First-principles data

Li2CuRh3S6 in R-3 by WC → electron band mass 0.32 m_0
Ca2IrGaN in P4/mmm by PET-OMat-S (machine-learned potential) → Hill shear modulus 38.03 GPa, E_VRH 98.10 GPa, elastic stiffness c11 114.7 GPa, elastic stiffness c12 12.86 GPa, elastic stiffness c13 49.42 GPa, elastic stiffness c33 378.1 GPa
Lu2PbF2 in R-3m by r²SCAN+D3(BJ) → volume per atom 20 Å³ per atom
Pt2CuAl in Fm-3m by SCAN → DOS within ~0.2 eV of EF 0.447 states/eV per atom, average Fermi velocity 6.208 10⁵ m/s, energy relative to the I4/mmm phase 75.63 meV atom⁻¹
Nb3C2 in R-3c by PET-OMAD-S (machine-learned potential) → elastic stiffness c44 128.8 GPa, polycrystalline Poisson's ratio ν (Hill average) 0.277, aggregate compressional wave velocity VP 7.221 km s⁻¹, transverse elastic wave velocity in the polycrystal 4.008 km s⁻¹, Debye temperature from elastic constants 569.2 K
NaFePb2O6 in R3 by HSE06 → largest atomic spin magnetic moment 2.686 μB
orthorhombic perovskite YInO3 by HISS → calculated minimum vertical band gap 5.191 eV
Heusler MnFe2Ga by LDA (remark: not the ground state) → DOS within ~0.2 eV of EF 0.511 states/eV per atom, average Fermi velocity 1.412 10⁵ m/s, electron spin polarization in an energy window around EF 76.06 %, largest atomic spin magnetic moment 2.164 μB
LiYPdSn in F-43m by LDA → lowest zone-center optical phonon frequency (negative if imaginary) 135.6 1/cm
ordered Cd0.25Mg0.75Te0.25S0.25Se0.5 in Amm2 by MGGAC → calculated minimum vertical band gap 2.482 eV
LaHf2CoIr in Cmcm by r2SCAN → heat of formation -0.5 eV per atom
ordered Cs0.5Rb0.25K0.25F in P2/m by r2SCAN → ε(0) 7
Sr3Zn2P4 in C2/m by r2SCAN → average distance from Sr to its 6 nearest neighbors 3.129 Å
Cu2IrHg in P4/mmm, on the lattice of Cu2IrZn by HSE06 → lowest zone-center optical phonon frequency (negative if imaginary) 106.7 1/cm
ordered In0.25Al0.75As in P3m1, on the lattice of InAl3P4 by HSE06 → calculated minimum vertical band gap 2.094 eV
YbAgRuSi2 in F222 by r2SCAN (remark: doubtful) → volume per atom 17 Å³ per atom
AlRhF6 in R-3, +1.5% uniaxial strain along [1-100] by vdW-DF-C09 → volume per atom 11 Å³ per atom
Se2S in C2, -0.5% biaxial strain in the (010) plane by r²SCAN+D3(BJ) (remark: doubtful: it relaxed to a cell whose proportions differ from the given one's by over 8%; without LO-TO splitting) → highest Γ-point phonon frequency 336 1/cm
NbSi4C5 in P3m1 by MACE-MPA-0 (machine-learned potential) → volume per atom 11 Å³ per atom
Si3H12GaN in R3m by vdW-DF-cx (remark: doubtful: it includes the strain energy of another functional's geometry) → heat of formation 0.0 eV per atom
SrAlZn2Si2 in P-3m1 by HSE06 (remark: without LO-TO splitting) → highest Γ-point phonon frequency 254 1/cm
ordered Ga2.5Al1.5N3As in P3m1 by r2SCAN → heat of formation -0.6 eV per atom
Nb3B4 in Immm by HSE06 → lowest zone-center optical phonon frequency (negative if imaginary) 202.7 1/cm
RaCd2Sb2 in P-3m1, at 2 GPa by r2SCAN → lowest zone-center optical phonon frequency (negative if imaginary) 41.70 1/cm
BaTiF6 in R-3m by PBEsol+SOC → calculated band-gap energy 4.6 eV
Zn4SnSb in P4/mmm by MACE-MPA-0 (machine-learned potential) → volume per atom 22 Å³ per atom
ordered GaTe0.25Se0.25S0.5 in R3m by HSE06+D3(BJ) → compression modulus 38 GPa
CaB2GeO6 in R-3 by HSE06 → calculated band-gap energy 6.7 eV
Y2Mn3RuSi4 in C222 by PBEsol (remark: doubtful: it relaxed to a cell whose proportions differ from the given one's by over 8%) → compression modulus 149 GPa
ordered Ti2In0.5Al0.5 in P-6m2 by rev-vdW-DF2 → calculated band-gap energy 0.0 eV
InB2As2Sb in Imm2 by LDA → volume per atom 18 Å³ per atom
BaCuZnSn in R3m by SevenNet-0 (machine-learned potential) → heat of formation -0.3 eV per atom